First-principles data

formula & system & method & remark & result \\
\hline
(2×2)-O_hcp/Ru(0001) at θ_O = 0.25 & C atom (bonded to 3 H and Si; one of 2 alike) of intact adsorbed SiMe2(NMe2)2, adsorbed at a surface density of 0.99 × 10¹⁴ per cm² & r2SCAN on r2SCAN+rVV10 geometries & the hole is probably overscreened in this small cell; a charge-transfer final state, so the main line may lie higher & final-state Bader charge of C, including the core-hole charge -1.42 e; Bader electron gain ΔN of the adsorbate in response to core ionization (overestimates the transferred charge) 0.60 \\
non-crystalline HfO2 carrying 6.7 OH per nm² of surface & C atom (bonded to H and 2 C; one of 5 alike) of intact adsorbed benzaldehyde, adsorbed at a surface density of 0.84 × 10¹⁴ per cm² & r2SCAN on r2SCAN+rVV10 geometries & one small patch, and a learned potential made the glass; less sure, as electrons probably drifted into a level that the hole pulls down & final-state Bader charge of C, including the core-hole charge -1.25 e; Bader electron gain ΔN of the adsorbate in response to core ionization (overestimates the transferred charge) 0.15 \\
low-cristobalite SiO2 (101) facet terminated by single silanols at 4.9/nm² & C atom (in C4H10AlO; bonded to H, O and 2 C) of the adsorbed product of the step O-H* + AlMe2(OiPr) → O-AlMe(OiPr)* + CH4, adsorbed at a surface density of 0.61 × 10¹⁴ per cm² & r2SCAN on r2SCAN+rVV10 geometries & the product may have lower forms & net Bader charge of the carbon atom in the ground state 0.56 e; final-state Bader charge of C, including the core-hole charge -0.55 e; Bader electron gain ΔN of the adsorbate in response to core ionization (overestimates the transferred charge) 0.08 \\
uncovered (110) face of molybdenum & C atom (in C2H6Al; bonded to 3 H and Al) of reacted AlMe2Cl (split into C2H6Al (on Mo) and Cl (on Mo)), adsorbed at a surface density of 0.89 × 10¹⁴ per cm² & r2SCAN on r2SCAN+rVV10 geometries & other products may be lower & net Bader charge of the carbon atom in the ground state -0.77 e; final-state Bader charge of C, including the core-hole charge -1.34 e; Bader electron gain ΔN of the adsorbate in response to core ionization (overestimates the transferred charge) 0.74 \\